DFT results

## rhombohedral TaNbW₂C₃ (tantalum niobium tungsten carbide) (R3m)
r2SCAN+SOC results
N(E) within ~0.4 eV of EF: 0.432 states/eV per atom

## TaMnTe2, neutral Te-on-Mn antisite in a sheet, 32-atom cell
HSEsol results
maximum atom-resolved spin moment: 3.249 Bohr magnetons

## Y3Sc2InN6 (C2), Sr substituting for Y (site 1 of 3), 1 in 9
r2SCAN results
ΔE_sub: 4.21 eV

## monoclinic As1 B5 Ga2 N6 (Cm), substitutional Cd impurity at the Ga site (Cd_Ga) (3-fold site), 1 in every 6 substituted
HSE06 results
remark: doubtful: a missing or small moment may come from starting with too little spin, or none
computed E_LUMO − E_HOMO: 0.000 eV

## MgLaPd (P-62m), (10-10) surface, 19.8 Å film
PBEsol results
work function: 2.82 eV

## monoclinic PtTa₂S₆ (platinum tantalum sulfide) (C2/m), isolated sheet, 2-layer
HSE06+D3(BJ) results
N(E) within ~0.2 eV of EF: 0.067 states/eV per atom

## tetragonal TaRhNiZn intermetallic (I4̄m2), substitutional W impurity at the Ta site (W_Ta), 1 in every 8 substituted
r2SCAN+SOC results
remark: doubtful: the average over energy may be far from the value at the Fermi level itself, and can even change the other way
N(E) within ~0.4 eV of EF: 0.543 states/eV per atom

## Ba2Pd4SbBi3 (C222), Cd substituting for Pd (site 2 of 3), 1 in 12
r2SCAN results
N(E) within ~0.4 eV of EF: 0.447 states/eV per atom